DFT results

ReWCr<sub>10</sub> [P-1, triclinic] was studied in BEEF-vdW, where its average DOS within approximately ±0.4 eV of the Fermi level equals 0.900 states/eV per atom.